| crystal | system | method | shortest O–Rh bond length between adsorbate and surface [Å] | O–C bond length in the adsorbate [Å] | C–H bond length in the adsorbate [Å] |
|---|---|---|---|---|---|
| HCOO* on Rh(111) bearing 2.5 pre-adsorbed N,N′-dimethylacetamidinate (Me-amd) ligands per nm² | 1.57 nm² cell, Me-amd: N,N'-dimethylacetamidinate | rev-vdW-DF2 | 2.15 | 1.26 | 1.11 |